First-principles data

At the r²SCAN level, an O atom (bonded to 1 In and 2 Zn; 3.03 Å from the defect) at interstitial H (charge -1; as a hydroxyl; nearest metals Zn at 2.5 Å, Zn at 2.5 Å, In at 2.7 Å, Zn at 2.7 Å and Zn at 2.8 Å) in amorphous oxide with a metal composition of In:Ga:Zn = 1:1:4 (remark: not checked against measurements; a learned potential made the glass; metals trap two of the electrons, and in HSE06 such forms are almost never as stable as charge +1; includes a lasting rearrangement of the glass; without the cell's charged background, about 0.2 eV higher per unit of positive charge; with the core hole its sign may differ) shows an O 1s binding energy shift in the initial-state approximation, relative to the O mean in the pristine film of -0.46 eV and an O 1s BE shift (initial state only, same atom, defective minus pristine) of 0.10 eV.

According to r²SCAN, an O atom (bonded to 1 In and 3 Zn; 2.98 Å from the defect) at interstitial H (charge +1; as a hydroxyl; nearest metals Zn at 2.4 Å, In at 2.5 Å, In at 2.6 Å, In at 2.7 Å and In at 3.0 Å) in amorphous oxide with a metal composition of In:Ga:Zn = 5:1:6 (remark: not checked against measurements; a learned potential made the glass; the structure isn't a minimum in HSE06; without the cell's charged background, about 0.2 eV higher per unit of positive charge; with the core hole its sign may differ) has an O 1s binding energy shift in the initial-state approximation, relative to the O mean in the pristine film of 0.22 eV and an O 1s BE shift (initial state only, same atom, defective minus pristine) of 0.22 eV.

According to r²SCAN, an O atom (bonded to 3 Ga; 3.51 Å from the defect) at an O vacancy (charge 0; the missing O was bonded to 3 Ga; nearest metals Ga at 1.4 Å, Ga at 1.9 Å, Ga at 2.7 Å, Zn at 3.2 Å and Ga at 3.5 Å) in amorphous Ga-Zn oxide (Ga:Zn = 2:1) (remark: not checked against measurements; a learned potential made the glass; with the core hole its sign may differ) has an O 1s binding energy shift in the initial-state approximation, relative to the O mean in the pristine film of 0.22 eV and an O 1s BE shift (initial state only, same atom, defective minus pristine) of -0.20 eV.

At the r²SCAN level, an O atom (bonded to 1 In and 2 Ga; 3.96 Å from the defect) at an O vacancy holding one H (charge -1; as H on metal; the missing O was bonded to 1 In, 1 Ga and 2 Zn; nearest metals Zn at 1.8 Å, Zn at 1.9 Å, Ga at 2.1 Å, In at 2.4 Å and In at 3.4 Å) in amorphous oxide with a metal composition of In:Ga:Zn = 2:3:1 (remark: not checked against measurements; a learned potential made the glass; metals trap two of the electrons, and in HSE06 such forms are almost never as stable as charge +1; without the cell's charged background, about 0.2 eV higher per unit of positive charge; with the core hole its sign may differ) shows an O 1s binding energy shift in the initial-state approximation, relative to the O mean in the pristine film of -0.21 eV and an O 1s BE shift (initial state only, same atom, defective minus pristine) of -0.27 eV.